Calculated properties

double perovskite Ca₃TeO₆, gap: HSE06, wavelength: 589, thickness: 500 by r2SCAN with independent particles and HSE06's gap, at 589 nm => refractive index at 589 nm (for photon energies below the direct gap) 1.84, double refraction at 589 nm (if that is longer than the direct-gap wavelength) 0.018
La3 Y1 (Pm3̄m), (110) surface plane by DFT (PBE) => specific surface energy 0.86 J/m²
PdAu2TiO6 (C2/m) by rev-vdW-DF2 => formation energy -1.08 eV/atom
Ce7 N8 Te2 (C2/m), (100) surface plane by r2SCAN+rVV10 => specific surface energy 1.02 J/m²
PtSi51 (P1), (111) surface by r2SCAN meta-GGA => specific surface energy 1.55 J/m²
Ba4Pd11Cd2 (C2/m) by r2SCAN meta-GGA => magnetic moment per atom 0.00 μ_B/atom
Si: silicon with 1 B and 2 Sb added, and 2 Si removed, structure 867f23 by PBEsol => energy change from the start 0.51 eV
beta-GaO(OH) by r2SCAN meta-GGA => electronic part of the relative permittivity at the r²SCAN level 3.64
B2 Ba4 N4 O1 (C2/m) by r2SCAN meta-GGA => formation energy -1.40 eV/atom
400 °C-annealed CdTe with a ZnTe content of 50% and phosphorus doping of 10^16.8 cm⁻³ (growth conditions: 750 °C, anion share 0.15, 10^0 bar hydrogen) by HSE (33% exact exchange) defect energies in mass action => common logarithm of the number of holes per cubic centimeter 16.77, log10 of the compensating charge density in cm⁻³ 13.94, chemical potential excess over saturation -0.786 eV
As1 Gd1 Ti1 (I4/mmm), (001) surface plane by RPBE => Ead of N using RPBE 0.11 eV
BaMgPd (P4/nmm) by r2SCAN meta-GGA => volumetric mass density 5.19 g/cm³, energy above the convex hull of competing phases 5 meV per atom, cohesive energy per atom 3.11 eV/atom, density of states at the Fermi level 0.30 per eV per atom